Simulation summary

Task: estimate the PBEsol result for Ba₂SSe₂Te (space group P1).
Answer: formation energy -1.36 eV/atom

Q: What does r²SCAN+SOC give for Y4AsP2Te (space group Cmmm)?
A: The formation energy is -1.81 eV/atom.

Q: What does r2SCAN give for ordered Hg₀.₇₅Cd₀.₂₅S (space group P4̄3m)?
A: The formation energy is -0.38 eV/atom.

Q: What does rev-vdW-DF2 give for ordered BaSe₀.₇₅Te₀.₂₅ (space group Pmmm)?
A: The formation energy is -2.05 eV/atom.

Task: estimate the HSE06 result for Li₂P₂Zr (space group P3̄m1).
Answer: formation energy -1.07 eV/atom

Task: estimate the TM result for Cl₆Cs₂NaRh (space group Fm3̄m).
Answer: formation energy -1.61 eV/atom

Task: estimate the AM05 result for LaPd₂Sb₂Sr (space group P3̄m1).
Answer: formation energy -1.01 eV/atom

Q: What does rev-vdW-DF2 give for Hf₃Te₂ (space group I4/mmm) (remark: doubtful: it includes the strain energy of another functional's geometry)?
A: The formation energy is -0.59 eV/atom.

Task: estimate the r2SCAN result for HfTa2Ti3N6 (space group P-6m2).
Answer: formation energy -1.63 eV/atom

Q: What does optB86b-vdW give for As₃Bi₄Ga₂In₅ (space group R3m) (remark: doubtful: it includes the strain energy of another functional's geometry)?
A: The formation energy is 0.01 eV/atom.

Task: estimate the rVV10 result for Hf₃SSe₅ (space group P3m1).
Answer: formation energy -1.35 eV/atom

Task: estimate the PBEsol result for FInO₃Pb₂ (space group P4/nmm).
Answer: formation energy -1.45 eV/atom

Q: What does SevenNet-0 (machine-learned potential) give for Be₂Se₄TeZn₃ (space group R3m)?
A: The formation energy is -0.65 eV/atom.

Q: What does r2SCAN give for Zr2TiS5Se (space group Cm) (remark: doubtful: it includes the strain energy of another functional's geometry)?
A: The formation energy is -1.67 eV/atom.

Task: estimate the PET-OMat-S (machine-learned potential) result for Al₂NP (space group R3m).
Answer: formation energy -0.71 eV/atom

Q: What does r²SCAN+rVV10 give for Hg₄PbSe₂Te₃ (space group I4̄m2)?
A: The formation energy is -0.16 eV/atom.

Task: estimate the r²SCAN-L result for S₃SeVW (space group P3m1) (remark: doubtful: it includes the strain energy of another functional's geometry).
Answer: formation energy -0.88 eV/atom

Task: estimate the r²SCAN+D3(BJ) result for S₃Se₃VZr₂ (space group P1).
Answer: formation energy -1.42 eV/atom

Q: What does PET-OMat-S (machine-learned potential) give for ordered ZnSe₀.₅Te₀.₅ (space group P4/mmm)?
A: The formation energy is -0.25 eV/atom.

Task: estimate the PET-OMat-S (machine-learned potential) result for AlTa₂ (space group P6₃/mmc).
Answer: formation energy -0.10 eV/atom
Measurements on AlTa2 (P42/mnm) find a formation enthalpy of -34.2 kJ/mol (298 K, Knudsen effusion mass spectrometry).

Task: estimate the r2SCAN result for HfZr2Ta3Mn6 (space group Cmmm).
Answer: formation energy -0.02 eV/atom

Q: What does r²SCAN+rVV10 give for NaAlZrO4 (space group I-4) (remark: doubtful: it includes the strain energy of another functional's geometry)?
A: The formation energy is -3.09 eV/atom.

Q: What does MACE-MPA-0 (machine-learned potential) give for CuNiTa (space group P6̄m2)?
A: The formation energy is -0.11 eV/atom.

Q: What does vdW-DF3-opt1 give for ordered Sn₀.₁₂₅Ge₀.₈₇₅ (space group R3) (remark: doubtful: it includes the strain energy of another functional's geometry)?
A: The formation energy is 0.12 eV/atom.

Q: What does SevenNet-0 (machine-learned potential) give for Mn₃Ni₆Pd₂Pt (space group C2/m)?
A: The formation energy is -0.11 eV/atom.

Task: estimate the r2SCAN result for Co₂Ni₂Pt (space group C2/m).
Answer: formation energy -0.07 eV/atom

Task: estimate the LDA result for AgCu₂GaS₄ (space group I4̄2m) (remark: doubtful: it includes the strain energy of another functional's geometry).
Answer: formation energy -0.46 eV/atom

Task: estimate the PBEsol result for B₂Ba₂S₅ (space group P1).
Answer: formation energy -1.23 eV/atom

Q: What does PBEsol give for CuRu (space group Pmma)?
A: The formation energy is 0.29 eV/atom.

Task: estimate the MS-B86bl result for chalcopyrite CdSiAs2 (space group I-42d) (remark: doubtful: it includes the strain energy of another functional's geometry).
Answer: formation energy -0.11 eV/atom
In experiments on CdSiAs2 (I-42d), the formation enthalpy is -74.5 kJ/mol.

Q: What does HSE06 give for MgHfF6 (space group Fm-3m)?
A: The formation energy is -3.94 eV/atom.

Q: What does WC give for ordered Mg₀.₇₅Zn₀.₂₅Se (space group P4/mmm) (remark: doubtful: it includes the strain energy of another functional's geometry)?
A: The formation energy is -1.06 eV/atom.